Calculated properties

TaRhPtZn [No. 119] by r²SCAN => formation enthalpy -0.67 eV/atom
Co2PS3 [No. 4] by r²SCAN => formation enthalpy -0.50 eV/atom
AgCd2AlSe4 [No. 121] by r2SCAN+rVV10 => formation enthalpy -0.72 eV/atom
Na3ErCl6 [No. 14] by r2SCAN+rVV10 => formation enthalpy -2.37 eV/atom
K2NaScAs2 [Ibam] by r2SCAN+rVV10 => formation enthalpy -0.93 eV/atom
MgGe4V8O16F8 [No. 1] by r2SCAN+U => formation enthalpy -2.50 eV/atom
Mg2Ag2Bi [P4/mbm] by r²SCAN => formation enthalpy -0.08 eV/atom
Ba4Cu2O7 [No. 14] by r²SCAN => formation enthalpy -2.12 eV/atom
RbNa3(O2)4 [No. 139] by r²SCAN => formation enthalpy -0.85 eV/atom
MgNi6In6 [No. 71] by r²SCAN => formation enthalpy -0.15 eV/atom
BaRh2As2 [No. 15] by r²SCAN => formation enthalpy -0.90 eV/atom
Ba2PtGa [No. 11] by r²SCAN => formation enthalpy -0.69 eV/atom
Tl3NpCl6 [No. 14] by r2SCAN+U => formation enthalpy -1.68 eV/atom
Dy2Ni2Al [No. 71] by r²SCAN => formation enthalpy -0.56 eV/atom
NdCoAsO [No. 129] by r²SCAN => formation enthalpy -1.91 eV/atom
RhPd2PtGa2 [No. 26] by r²SCAN => formation enthalpy -0.60 eV/atom